| Formula | Symmetry | Case | Functional | Result |
|---|---|---|---|---|
| C11b Ti2Pd | - | vanadium replacing Ti, dopant: V, 25% | r2SCAN-L | density of states within about 0.4 eV of the Fermi energy 1.037 states/eV per atom |
| Cu6MoO8 | Pm-3 | P replacing O, 1-in-16 replacement | PBEsol | density of states within about 0.4 eV of the Fermi energy 0.560 states/eV per atom; spin polarisation of the electronic states near the Fermi level -4.11 %; net spin magnetisation per cell 2.137 μ_B; largest atomic spin magnetic moment 0.254 μ_B |